Calculated properties

Ru(0001) slab with H adatoms in threefold fcc sites at full monolayer coverage, N atom (in C16H40N4Ta, which has no bond to the surface; bonded to 2 C and Ta; one of 2 alike) of reacted Ta(NtBu)(NEt2)3 (turned into C16H40N4Ta (with H from the slab, with no bond to the surface)), coverage 0.63 per nm²
functional: r2SCAN ΔSCF on r2SCAN+rVV10 geometries
remark: not checked against measurements; other products may be lower; the hole is probably overscreened in this small cell; a charge-transfer final state, so the main line may lie higher
core-level N 1s binding-energy shift (relative to N bonded to 2 C and Ta in gaseous Ta(NtBu)(NEt2)3, after adding the adsorbate-free surface's work function): 0.99 eV
final-state (screening) part of the N 1s shift (relative to N bonded to 2 C and Ta in gaseous Ta(NtBu)(NEt2)3, after adding the adsorbate-free surface's work function): -1.24 eV

otherwise adsorbate-free InN(10-10) surface, reaction Ga(CH3)2* + H* → GaCH3* + CH4(g) (elimination from an adsorbed fragment; the group's CH3 leaves with the other site's H) at two bonded surface atoms (In-H and N-Ga(CH3)2), 1.61 nm² cell
functional: r2SCAN+rVV10
remark: not checked against measurements; a carrier lies partly on the slab's underside; the surface rearranged as it relaxed
activation barrier: 1.79 eV
reverse barrier (from the adsorbed products): 1.64 eV

CH3N(CH3)CHCH2 on the Al-terminated (100) surface of NiAl
functional: detailed balance with unit sticking on optB88-vdW//rev-vdW-DF2
remark: the same calculation in rev-vdW-DF2 missed its lab check on binding energies
log10 of the desorption rate constant in s⁻¹ (200 °C): -6.9
log10 of the desorption rate constant in s⁻¹ (300 °C): -2.4
log10 of the desorption rate constant in s⁻¹ (400 °C): 0.8

AlN(0001), with three F for every four top Al atoms, recoil ejection of N from the surface, kick along the outward normal to the N atom, which has 4 N-Al bonds to the surface and lies 2.23 Å below the highest atom, 1.00 nm² cell at 0 K
functional: r2SCAN molecular dynamics
remark: not checked against measurements
outward kinetic energy left to the N once it has escaped (estimated after a recoil of 14.67 eV): 0.08 eV
outward kinetic energy left to the N once it has escaped (estimated after a recoil of 15.84 eV): 2.03 eV

a-In–Ga–Zn–O with cation ratio In:Ga:Zn = 10:1:1, O atom (bonded to 2 In and 1 Ga; 3.47 Å from the defect) at interstitial H (charge -1; as H on metal; nearest metals In at 1.8 Å, Zn at 2.7 Å, In at 2.9 Å, In at 3.3 Å and Ga at 3.3 Å)
functional: r2SCAN
remark: not checked against measurements; a learned potential made the glass; the structure isn't a minimum in HSE06; usually not the lowest form at this charge; without the cell's charged background, about 0.2 eV higher per unit of positive charge; with the core hole its sign may differ
initial-state O 1s binding-energy shift (relative to its element's mean in the defect-free film): -0.10 eV
initial-state O 1s binding-energy shift (relative to the same atom without the defect): -0.08 eV

alpha-aluminium oxide (R-3c, rhombohedral), C incorporated on the O sublattice neighboring Mg incorporated on the Al sublattice (C(O)–Mg(Al)), charge +1, atom: C with 2 O at 1.55 to 1.59 Å, 2 Al at 2.02 to 2.06 Å and 1 Mg at 2.13 Å, part of the defect
functional: r2SCAN
Bader charge of C (ground state): -0.52 e

gaseous RhOCl2, name: dichlorooxorhodium
functional: G0W0@ωB97X-D3(BJ)//ωB97X-D3(BJ)
remark: not checked against measurements
binding energy of occupied level 7 (counted from the highest, with levels of like energy grouped): 12.4 eV
binding energy of occupied level 8 (counted from the highest, with levels of like energy grouped): 12.7 eV
binding energy of occupied level 9 (counted from the highest, with levels of like energy grouped): 13.0 eV
binding energy of occupied level 10 (counted from the highest, with levels of like energy grouped): 13.3 eV
binding energy of occupied level 11 (counted from the highest, with levels of like energy grouped): 13.6 eV
binding energy of occupied level 12 (counted from the highest, with levels of like energy grouped): 14.5 eV

gallium(III) nitride, Li incorporated on the Ga sublattice neighboring O incorporated on the N sublattice (Li(Ga)–O(N)), net spin 1 μB at charge 0 and 0 μB at charge -1
functional: r2SCAN
remark: from an extrapolated curve; such barriers missed their lab check, and real ones can be far lower
Marcus capture barrier (electron capture at charge 0): 1.72 eV
classical capture barrier from the configuration-coordinate curves (hole capture at charge -1): 0.00 eV
Marcus capture barrier (hole capture at charge -1): 0.01 eV

bare TiN(100), reaction N2H4 → NHNH2* + H* (dissociative adsorption), 1.16 nm² cell
functional: rev-vdW-DF2//r2SCAN+rVV10
remark: not checked against measurements; its electronic state is in doubt
adsorption energy before reaction (negative if bound): -1.09 eV
reaction energy (from the separated reactants to the product): -0.38 eV
reaction energy (from the separated reactants to the product, at the best site found): -0.80 eV

Zn_3 cluster on H-terminated 4H-SiC(0001) (one H per top-layer Si atom), lowest form found, unreacted with the surface
functional: rev-vdW-DF2
remark: the same calculation in r2SCAN+rVV10 missed its lab check
binding energy per atom against isolated adatoms (positive if bound): 0.08 eV
energy to detach one atom as an isolated adatom: 0.20 eV
energy per atom relative to the bulk metal: 0.93 eV
binding energy per atom against free atoms (positive if bound): 0.18 eV

SiH3CH3 adsorbed on Si-terminated MnP-type RhSi(011) (axes b < a < c) precovered with 4.4 CH2CHCH2 per nm², 1.58 nm² cell
functional: optB88-vdW//rev-vdW-DF2
remark: the same calculation in rev-vdW-DF2 missed its lab check on clean surfaces; it binds differently on the clean surface
change in adsorption energy from the clean surface (positive if weaker): 0.05 eV

gas-phase dissociative electron attachment e⁻ + Mg(OiPr)2 → Mg(OiPr)⁻ + OiPr
functional: B2GP-PLYP-D3(BJ)//ωB97X-D3(BJ)
remark: not checked against measurements
thermochemical threshold energy at 0 K: 2.97 eV

Ru(C6H6)(chd) adsorbed on Al/Ru-terminated RuAl(110), chd: 1,3-cyclohexadiene
functional: detailed balance with unit sticking on optB88-vdW//rev-vdW-DF2
remark: the same calculation in rev-vdW-DF2 missed its lab check on binding energies
log10 of the desorption rate constant in s⁻¹ (200 °C): 6.2
log10 of the desorption rate constant in s⁻¹ (300 °C): 8.1
log10 of the desorption rate constant in s⁻¹ (400 °C): 9.4

Pt solute at the Σ13 (510)/[001] symmetrical tilt grain boundary of bcc Mo, most stable site, one solute atom per 0.76 nm²
functional: r2SCAN
shortest Pt-Mo distance from the solute: 2.86 Å
Bader charge of the Pt solute: -1.15 e
Voronoi volume of the Pt solute: 19.1 Å³

aqueous Si-O scission with NH3 as the etching species (SiF3-OSiH3 cluster for SiO2), 3 further explicit waters, etchant at 1 mol/L, associative path
functional: PBE0-D3(BJ)/SMD//B3LYP-D4
remark: this method missed its lab check; the change with temperature is unreliable; another of the molecules may react from a side branch more easily
log10 of the Eyring rate per bond in s⁻¹ (80 °C, 1 mol/L of etchant): 5.1

oxygen interstitial in a-In2O3, at a site where it rests at charge 0 as a peroxide ion, with O bonded to In at 2.21 Å, In at 2.42 Å, and O bonded to In at 2.25 Å, In at 2.32 Å, In at 2.56 Å
functional: HISS
remark: a learned potential made the glass; not checked against measurements, and a related check on crystals missed; a single hole may be bound too weakly; one site in one model
effective correlation energy U: -0.33 eV

reaction of SnCl4 with Si2Cl6 to form Sn(SiCl3)Cl3 and SiCl4 in the gas phase
functional: PW6B95-D3(BJ)//ωB97X-D3(BJ)
remark: not checked against measurements
activation enthalpy at 298 K (from separated reactants, singlet path): 230.9 kJ/mol

B-Nb2O5 (C2/c), K on Nb's site
functional: r2SCAN
local moment on the K atom (charge +4, in its PAW sphere): 0.00 μB
local moment on the K atom (charge +3, in its PAW sphere): 0.00 μB
local moment on the K atom (charge -1, in its PAW sphere): 0.00 μB

Al2O3 on Si(001), O atom (bonded to 3 Al at 1.73 to 2.03 Å; 3.3 Å from the defect's centre; 2.5 Å into the amorphous Al2O3 from the interface) at a Si dangling bond (backed by two Si and one O) (charge -1; 0.6 Å into the Si from the interface) in a stack
functional: PBEsol ΔSCF on HSE06 geometries
remark: atoms' shifts narrowly missed their lab check; one small model of the interface
core-level O 1s binding-energy shift (relative to the same atom without the defect): -0.31 eV
initial-state part of the O 1s shift (relative to the same atom without the defect): -0.16 eV
final-state (screening) part of the O 1s shift (relative to the same atom without the defect): -0.15 eV

clean Si(100)-p(2×2) buckled-dimer surface after addition of 1.7 Br atoms per nm², recoil ejection of SiBr from the surface, kick along the outward normal to the group SiBr as a whole, which has 3 Si-Si bonds to the surface and whose Si lies 2.08 Å below the highest atom, 1.18 nm² cell at 0 K
functional: PBEsol on r2SCAN geometries
remark: the same calculation in r2SCAN missed its lab check on differences between elements' cohesive energies
frozen-atom removal energy (to take neutral SiBr far away with every atom frozen): 5.86 eV

β-Si3N4(0001) with 6.0 NH2 and 6.0 NH per nm², etch step (*N)2(*NH)Si(SH) + HF(g) + H2O(g) → (*N)2SiF(SH) + *NH2 + H2O(g) (HF breaking the Si-N back bond (to *NH), with H2O as the proton's relay), 1.50 nm² cell
functional: r2SCAN+rVV10
remark: not checked against measurements; the path runs on past a lower adduct
reaction energy (from the separated reactants to the separated products): 1.31 eV
reaction energy (from the separated reactants to the adsorbed products, before desorption): 0.68 eV
desorption energy of the gaseous product: 0.62 eV

intermediate in the aqueous oxidation of the Si-Ge bond of Si(GeH3)2(OH)-GeH3 (a cluster model of SiGe) by H2O2 with F⁻, 3 further explicit waters, etchant at 1 mol/L, its parts already together, multistep oxidation; at this point: adduct
functional: B3LYP-D4/C-PCM
Si-Ge distance (bond to the leaving group): 2.401 Å

Cu(110) (clean surface), Co atom (in C6H5CoO; bonded to 6 C, and to 4 Cu of the surface) of the adsorbed product of the step CoCp(CO)2 → Co(C5H5)(CO)* + CO*, coverage 0.93 per nm²
functional: RPBE ΔSCF on r2SCAN+rVV10 geometries
remark: its lab check passed, but had no case like this; its calibration, in a metal, may not carry over; the product may have lower forms; less sure for a transition metal in a compound
core-level Co 2p3/2 binding energy (from the Fermi level, calibrated to one measured line): 778.45 eV

AlCTi2 (P63/mmc, hexagonal), Sb interstitial (Sb(i))
functional: RPBE on r2SCAN geometries
remark: not checked against measurements; it pushes an atom of Al off its site
solution energy (against bulk Sb): 0.21 eV